First-principles data

According to r²SCAN, B solute occupying an interstice in the Σ3 (111)/[1-10] symmetric tilt GB of bcc W (B boundary coverage Γ = 1/(0.17 nm²), extension normal to the boundary at 0 K with the in-plane lattice clamped, bicrystal with 30 sites, least width 4.5 Å and 14 Å between adjacent boundaries, its length with clean boundaries defining zero strain) has a distance between the B-W neighbours that the load stretches most (at 0% strain) of 2.19 Å and a radius of the largest cavity at a strain of 0%, from its centre to the nearest nucleus of 1.9 Å.